Calculated properties

formula & symmetry & system & functional & calculated band gap [eV] \\
\hline
(010)-oriented RbNa2Bi surface & #59 & 10.8 Å slab & HSE & 0.5 \\